With harmonic phonons (r²SCAN, with PBEsol+U's Born charges), we obtain for In2V2O7 [C2/m] a r2SCAN maximum zone-center phonon frequency without the nonanalytic correction of 788 cm^-1. With r²SCAN+rVV10, harmonic, we obtain for Ge1 Li1 Sb1 Te3 [Cm] a r2SCAN maximum zone-center phonon frequency without the nonanalytic correction of 208 cm^-1 and an ω_max (r2SCAN) of 227 cm^-1.